orthorhombic MnZnF2Cl2 (Cmmm), (100) facet, 6.8 Å film; GGA-PBEsol; calculated band gap 1.22 eV
trigonal Y3Lu2AlO9 (P31m); LDA (VWN); hole mass (harmonic mean over directions) 1.034 m_e
SrPtSi (P213), (001) surface, 13.1 Å film; GGA-PBE; work function 3.35 eV
orthorhombic silicon disulfide; HSE06@PBE; calculated widest gap near the Fermi level 3.708 eV; calculated gap between filled and empty levels 3.708 eV
RuO2 (P42/mnm); GGA-PBE; density of states within about 0.4 eV of the Fermi level 0.626 states/eV per atom
wurtzite gallium nitride (P6_3mc), (10-10) facet, 8.3 Å film; LDA; calculated band gap 1.73 eV; vs observed: bulk GaN (hexagonal, P63mc): band gap = 3.4 eV
monoclinic Fe2Co2Ni (C2/m), (001) facet, 10.9 Å film; vdW-DF-C09 (remark: doubtful: it includes the strain energy of another functional's geometry); surface energy 3.40 J/m2
monoclinic Sc3In2GaN6 (C2/m); r²SCAN; volume 11.5 Å³/atom